{"formula": "Ba3NiRuIrO9", "sg": "P-3m1", "case": "99Ru Mössbauer spectrum", "xc": "r²SCAN", "ruthenium isomer shift referenced to metallic ruthenium [mm/s]": -0.02, "Mössbauer quadrupole coupling of ruthenium [mm/s]": -0.05, "Vzz(Ru) [×10²¹ V/m²]": -0.69, "asymmetry parameter η of the Ru EFG tensor": 0.00}
{"formula": "HfNbMn4", "sg": "#164", "xc": "r²SCAN", "Hf 5d electron count per atom (filled states)": 3.2, "occupied Hf 5d band center relative to the Fermi level [eV]": -2.00, "Nb 4d electron count per atom (filled states)": 4.4, "occupied Nb 4d band center relative to the Fermi level [eV]": -1.89, "Mn 3d electron count per atom (filled states)": 5.7, "occupied Mn 3d band center relative to the Fermi level [eV]": -2.80}
{"formula": "Rh4Cu2B3", "sg": "#38", "xc": "r²SCAN", "N_4d(EF) of Rh in states/(eV·Rh atom)": 0.38, "N_3d(EF) of Cu in states/(eV·Cu atom)": 0.12, "N_2p(EF) of B in states/(eV·B atom)": 0.13}
{"formula": "Mn2CrAl", "sg": "#123", "xc": "r²SCAN", "position of the reflectivity dip [nm]": 610, "reflectance at the dip [%]": 46}
{"formula": "Nb2PdPt6", "sg": "#12", "xc": "r²SCAN", "V/N [A^3/atom]": 15.6}
{"formula": "Ca3ZrNb2N6", "sg": "C2/m", "xc": "r²SCAN", "mean Bader basin volume V_Bader of Ca [Å^3]": 11.3, "mean Bader basin volume V_Bader of Zr [Å^3]": 10.9, "mean Bader basin volume V_Bader of Nb [Å^3]": 10.9, "mean Bader basin volume V_Bader of N [Å^3]": 13.8}
{"formula": "Sr2MnWO6", "sg": "#14", "xc": "r²SCAN+U", "electron effective mass [m₀]": 2.70}
{"formula": "Ni9GaGe2", "sg": "#123", "xc": "r²SCAN", "Js [T]": 0.13, "spin polarisation P(EF) [%]": -76}
{"formula": "K2PaTe3", "sg": "C2/m", "xc": "r²SCAN+rVV10", "shortest Pa–Te distance [Å]": 3.11, "shortest K–Te distance [Å]": 3.36}
{"formula": "ZrMoSb4", "sg": "#8", "xc": "r²SCAN", "DOS at EF [per eV per atom]": 0.069}
{"formula": "FrFe2Te3", "sg": "Cmcm", "xc": "r²SCAN+rVV10", "V/N [A^3/atom]": 33.5}
{"formula": "Y2CuScTe5", "sg": "#36", "xc": "r²SCAN+rVV10", "shortest Cu–Te distance [Å]": 2.54, "shortest Sc–Te distance [Å]": 2.77, "shortest Y–Te distance [Å]": 3.12}